According to DFT (PBEsol), the (010) surface of Cr5Fe3 (space group Cmmm) (9.9 Å film) (remark: doubtful) has a vacuum work function of 4.9 eV.
According to DFT (PBEsol), Ti substituting for W in Ta3W (space group P4/mmm) (1 in 8) has a ΔE_sub of 0.3 eV.
At the r2SCAN meta-GGA level, a neutral Al interstitial in RuPt2CuAl2 (space group P-4m2) (24-atom supercell, referenced to the pure elements) shows a formation energy of -3.0 eV.
At the DFT (PBEsol) level, a neutral Ga vacancy (site 1 of 3) in InGa5AsSb5 (space group P2) (24-atom supercell, referenced to the pure elements) (remark: doubtful: the k-mesh, or the interpolation on it, may be too coarse) shows a formation energy of 1.8 eV.
According to DFT-LDA, SrAl2Te4 (space group P4/nbm) has a harmonic mean of the directional hole effective masses of 0.524 m₀.
According to DFT (PBEsol), the (111) surface of Fe3Sn (space group Pm-3m) (8.6 Å film) has a highest spin magnetic moment among all atomic sites of 2.375 Bohr magnetons.
According to rVV10, a sheet of NbMoS3Se (space group Cm) (2 layers thick) has a nearest-neighbor distance averaged over all atoms of 2.480 Å, a vertical height h between the lowest and highest atoms of 9.729 Å and an average spacing between adjacent layers of 6.222 Å.
At the r2SCAN+D3(BJ) level, a sheet of Sn3TeSe8 (space group R-3m) (2 layers thick) shows a nearest-neighbor distance averaged over all atoms of 2.723 Å, a vertical height h between the lowest and highest atoms of 9.546 Å and an average spacing between adjacent layers of 6.327 Å.